Calculated properties

orthorhombic NH₄Cd₂F₅ in Pnma, #62 by r²SCAN -> magnetization M 0.00 Bohr magnetons per atom
BeCN2 in Pnma by r²SCAN -> magnetization M 0.00 Bohr magnetons per atom
tetragonal CuNbO₄ (copper niobium oxide) in I4₁md, #109 by r²SCAN -> magnetization M 0.00 Bohr magnetons per atom
YHfN2 in P4/mmm by r²SCAN -> magnetization M 0.00 Bohr magnetons per atom
cubic intermetallic Mg₃Mo₂Al₁₈ in Fd3̄m, #227 by r²SCAN -> magnetization M 0.00 Bohr magnetons per atom
monoclinic HfV₂O₆ (hafnium vanadium oxide) in C2/m, #12 by HSE06 (remark: the magnetic order is undecided) -> magnetization M 0.00 Bohr magnetons per atom
trigonal LaSbSiO₆ in P312, #149 by r²SCAN -> magnetization M 0.00 Bohr magnetons per atom
trigonal Cd₃Sn₂TeI₄Br₄ in P3̄m1, #164 by r2SCAN+rVV10 -> magnetization M 0.00 Bohr magnetons per atom
orthorhombic CsRbGd₂O₄ (cesium rubidium gadolinium oxide) in Pmmn, #59 by r²SCAN -> magnetization M 0.00 Bohr magnetons per atom
rhombohedral PdW₄Mo₃S₁₄ (palladium tungsten molybdenum sulfide) in R3, #146 by r2SCAN+rVV10 -> magnetization M 0.00 Bohr magnetons per atom
tetragonal Sc₃Rh₄Hg₂H (scandium rhodium mercury hydride) in I4/mmm, #139 by GGA-PBEsol -> magnetization M 0.00 Bohr magnetons per atom
monoclinic Pd₂GaSi (palladium gallium silicide) in P2₁, #4 by r²SCAN -> magnetization M 0.00 Bohr magnetons per atom
trigonal Na₃ReO₅ (sodium rhenium oxide) in P3₁21, #152 by r²SCAN -> magnetization M 0.00 Bohr magnetons per atom
tetragonal Mg₁₅PdHf₁₆N₃₂ (magnesium palladium hafnium nitride) in I4̄m2, #119 by r²SCAN -> magnetization M 0.00 Bohr magnetons per atom
orthorhombic intermetallic RhIr₂ in Immm, #71 by r²SCAN -> magnetization M 0.00 Bohr magnetons per atom
tetragonal In₄GaAs₅ (indium gallium arsenide) in I4̄, #82 by HSEsol -> magnetization M 0.00 Bohr magnetons per atom